Formula; System; Functional; Remark; Energy relative to 0.25 rutile TiO2 + 0.75 rutile GeO2 [meV per formula unit]
rutile (110) TiO2/GeO2 SL; 1/3 cation-layer stacking, stress-free; LDA; not checked against measurements; 19.7
rutile (001) TiO2/GeO2 SL; 1/3 cation-layer stacking, stress-free; LDA; not checked against measurements; 78.4